Computed values

r2SCAN+D3 predicts that glassy As$_{20}$Ge$_{7}$Se$_{58.4}$S$_{14.6}$ (remark: a learned potential made the glass) has a formation energy of -0.0418 eV/atom.
r2SCAN with HSE06's shift predicts that amorphous Ta54Ba25Zr21 oxide (remark: a learned potential made the glass) has a theoretical Tauc gap of 5.06 eV and a refractive index at 633 nm of 1.986.
r2SCAN with HSE06's shift gives amorphous Ge28Sb24Se28Te20 (remark: a learned potential made the glass) a refractive index at 1550 nm of 4.232.
r2SCAN+rVV10 gives glassy 71.1HfO$_{2}$-11.1Ta$_{2}$O$_{5}$-17.8SiO$_{2}$ (mol%) (remark: a learned potential made the glass) a density of 7.856 g/cm³, a Young's modulus of 114 GPa, a mean coordination of the cations of 5.82, a mean bond length of 2.026 Å and a formation energy of -3.43 eV/atom.
r²SCAN gives glassy 79.3HfO$_{2}$-11.7Al$_{2}$O$_{3}$-8.9TiO$_{2}$ (mol%) (remark: a learned potential made the glass) a static dielectric constant of 17.1.
r2SCAN with HSE06's shift predicts that glassy 63TiO$_{2}$-21.9Nb$_{2}$O$_{5}$-15.1Ta$_{2}$O$_{5}$ (mol%) (remark: a learned potential made the glass) has a theoretical Tauc gap of 4.14 eV and a refractive index at 633 nm of 2.259.
r2SCAN+rVV10 predicts that amorphous Sb5Se60Te35 (remark: a learned potential made the glass) has a density of 4.994 g/cm³, a Young's modulus of 16.3 GPa, a mean coordination of 2.16, a mean bond length of 2.572 Å and a formation energy of 0.0681 eV/atom.
r²SCAN predicts that glassy 48.1Al$_{2}$O$_{3}$-37PbO-14.8SiO$_{2}$ (mol%) (remark: a learned potential made the glass) has a static dielectric constant of 10.1.